The dilute point defect Zr_W in delta-tungsten carbide was studied in r2SCAN, where its heat of solution at saturation equals 2.72 eV and its change of volume equals 4.9 Å³ per solute atom.

the FeSi-type osmium monosilicide (111) surface (outermost layer a half layer of Os, subsurface Si, from the bulk band edges) was studied in r2SCAN, where its electron affinity equals 4.56 eV.